Simulation summary

Calculations on BH2N(CH3)2* dissociation into N(CH3)2* and BH2* on Mo(110) with harmonic transition-state theory on rev-vdW-DF2 (remark: this method missed its lab check on barriers) yield a log10 k_f(200 °C) in s⁻¹ of 1.8, a log10 k_f(300 °C) in s⁻¹ of 4.0, a log10 k_f(400 °C) in s⁻¹ of 5.5, a log10 of the reverse rate constant in s⁻¹ at 300 °C, per site at unit coverages of 5.1 and a log10 of the reactive sticking probability at 300 °C of 0.0.
With harmonic transition-state theory on rev-vdW-DF2, we obtain for the reaction Ru(C2H5)Cp(CO)2* + O* → Ru(C2H4)Cp(CO)2* + OH* on Ru(0001) precovered with 5.0 O per nm² (in-plane cell area 1.59 nm²) (remark: this method missed its lab check on clean surfaces' barriers; may be too fast, as any rise to the separated fragments isn't counted) a log10 of the forward rate constant in s⁻¹ at 200 °C, per site at unit coverages of -3.1, a log10 of the forward rate constant in s⁻¹ at 300 °C, per site at unit coverages of -0.5 and a log10 of the forward rate constant in s⁻¹ at 400 °C, per site at unit coverages of 1.4.
Calculations on CCHCHCCCO* dissociation into CCHCHCC* and CO* on Rh(211) with harmonic transition-state theory on optB88-vdW//rev-vdW-DF2 (remark: the same calculation in rev-vdW-DF2 missed its lab check on barriers) yield a log10 k_f(200 °C) in s⁻¹ of 11.5, a log10 k_f(300 °C) in s⁻¹ of 11.9, a log10 k_f(400 °C) in s⁻¹ of 12.2 and a log10 of the reverse rate constant in s⁻¹ at 300 °C, per site at unit coverages of -0.1.